Simulation summary

Task: estimate the r2SCAN ΔSCF result for Rh(Ga) in zinc-blende gallium arsenide (charge +2, atom: As with 1 Rh at 2.37 Å and 3 Ga at 2.52 Å, 2.4 Å from the defect) (remark: such values missed their lab check; one k-point can split like atoms by about 0.3 eV).
Answer: As 3d BE shift due to initial-state effects, relative to the perfect lattice 0.91 eV